Calculated properties

According to r2SCAN, neutral antisite Rh on the Zn sublattice (Rh_Zn) in tetragonal MgRh4ZnGa2 (space group P4/mmm) (32-site supercell) has a density of states within about 0.4 eV of the Fermi energy of 0.395 states/eV per atom.
At the optPBE-vdW level, Fe substituting for Ru (site 5 of 7) in Ru7Co5 (space group P3m1) (14.3% Fe) (remark: not the ground state) shows a density of states within about 0.4 eV of the Fermi energy of 1.240 states/eV per atom, a spin polarization near the Fermi level of -12.64 %, a total spin moment ms of the cell of 8.403 μB and a max. atomic spin moment ms of 2.060 μB.
At the r2SCAN+D3(BJ) level, a neutral vacant Hf site (Va_Hf) (8-fold site) in rhombohedral Hf2Te3 (space group R-3) (30-site supercell) shows a density of states within about 0.4 eV of the Fermi energy of 0.407 states/eV per atom.
At the r2SCAN-L level, Pt substituting for Al (site 1 of 3) in MoAl5 (space group P6322) (1 in 30) shows a density of states within about 0.4 eV of the Fermi energy of 0.349 states/eV per atom.
At the r2SCAN level, Cu-site In (In_Cu) in tetragonal MgMnCu2S4 (space group I-42m) (1 in every 8 substituted) shows a density of states within about 0.4 eV of the Fermi energy of 0.389 states/eV per atom, a spin polarization near the Fermi level of 77.69 %, a total spin moment ms of the cell of 14 μB and a max. atomic spin moment ms of 3.941 μB.
According to MS-PBEl, Si substituting for O (next to 1 Al and 2 W) in WAlO4 (space group Cmmm) (25% Si) has a density of states within about 0.4 eV of the Fermi energy of 0.282 states/eV per atom.
At the PBEsol level, trigonal Mg3RuZn8 (space group P3m1) shows a density of states within about 0.4 eV of the Fermi energy of 0.250 states/eV per atom.
At the HSE06 level, Ge-site As (As_Ge) in hexagonal CrCoGe (space group P63/mmc) (1 in every 12 substituted) shows a density of states within about 0.4 eV of the Fermi energy of 0.328 states/eV per atom, a spin polarization near the Fermi level of 31.16 %, a total spin moment ms of the cell of 41.81 μB and a max. atomic spin moment ms of 3.010 μB.